At the PBEsol level, orthorhombic Ca3PSb [Pmm2] ((010) biaxial strain, ε = -2.25%) shows a ΔE vs. the undeformed cell of 5.693 meV/atom and an avg. in-plane stress (+ = tension) of -1.180 GPa.
At the MACE-MPA-0 (machine-learned potential) level, tetragonal intermetallic LaMn4Al8 [I4/mmm] ((001) biaxial strain, ε = -1.5%) shows a ΔE vs. the undeformed cell of 5.227 meV/atom and an avg. in-plane stress (+ = tension) of -3.653 GPa.
According to PET-OMAD-S (machine-learned potential), tetragonal intermetallic Ti2CuAl [P4/mmm] ((001) biaxial strain, ε = +1%) has a ΔE vs. the undeformed cell of 0.698 meV/atom and an avg. in-plane stress (+ = tension) of 0.789 GPa.
According to PET-OMat-S (machine-learned potential), tetragonal GeHfO8SiZr [I-4m2] (uniaxial strain ∥ [110]: -1.5%) has a ΔE vs. the undeformed cell of 1.129 meV/atom and a σ_uniaxial (tensile > 0) of -2.097 GPa.
At the SevenNet-0 (machine-learned potential) level, monoclinic intermetallic W2Mo3 [C2/m] (uniaxial [100] strain of +1.5%, laterally clamped) shows a ΔE vs. the undeformed cell of 3.733 meV/atom and a σ_uniaxial (tensile > 0) of 4.867 GPa.
According to PBEsol, orthorhombic tungsten molybdenum silicide W2MoSi6 [C222] (uniaxial strain ∥ [001]: -0.5%) has a ΔE vs. the undeformed cell of 0.398 meV/atom and a σ_uniaxial (tensile > 0) of -1.861 GPa.
According to GFN1-xTB (tight binding), trigonal As3Ga2In2P [P3m1] ((10-10) biaxial strain, ε = +1%) has a ΔE vs. the undeformed cell of 1.650 meV/atom and an avg. in-plane stress (+ = tension) of 1.078 GPa.
According to MACE-MPA-0 (machine-learned potential), rhombohedral C4Hf5N [R-3m] ((0001) biaxial strain, ε = +3.6%) has a ΔE vs. the undeformed cell of 55.30 meV/atom and an avg. in-plane stress (+ = tension) of 18.08 GPa.
At the PET-OMAD-S (machine-learned potential) level, cubic Laves phase V2Zr (biaxially strained by -3.6% in the (001) plane, cell otherwise fixed) shows a ΔE vs. the undeformed cell of 36.46 meV/atom and an avg. in-plane stress (+ = tension) of -11.11 GPa.
According to SCC-DFTB (tight binding), 4H-C (uniaxial [0001] strain of +1.6%, laterally clamped) has a ΔE vs. the undeformed cell of 6.145 meV/atom and a σ_uniaxial (tensile > 0) of 21.20 GPa.
According to PBE+D3(BJ), trigonal HfS2Se6Sn3 [P3m1] ((0001) biaxial strain, ε = -0.8%) has a ΔE vs. the undeformed cell of 1.312 meV/atom and an avg. in-plane stress (+ = tension) of -1.069 GPa.
At the PET-MAD-S 1.6 (machine-learned potential) level, orthorhombic Na2O3Si [Cmc21] ((010) biaxial strain, ε = +1.2%) shows a ΔE vs. the undeformed cell of 1.345 meV/atom and an avg. in-plane stress (+ = tension) of 1.389 GPa.
According to PET-OMat-S (machine-learned potential), D022 Mn3Ga [I4/mmm] (+3% uniaxial strain along [100], other dimensions held) has a ΔE vs. the undeformed cell of 6.390 meV/atom and a σ_uniaxial (tensile > 0) of 6.327 GPa.
According to r2SCAN, perovskite BaO3Sn ((111) biaxial strain, ε = +3%) (remark: doubtful) has a ΔE vs. the undeformed cell of 23.84 meV/atom.
According to PBE, wurtzite AsGa ((10-10) biaxial strain, ε = -2%) has a ΔE vs. the undeformed cell of 8.604 meV/atom and an avg. in-plane stress (+ = tension) of -2.918 GPa.
According to SevenNet-0 (machine-learned potential), rhombohedral Ge3Pt5Si2Ti5 [R3m] ((0001) biaxial strain, ε = +2.4%) has a ΔE vs. the undeformed cell of 7.637 meV/atom and an avg. in-plane stress (+ = tension) of 2.994 GPa.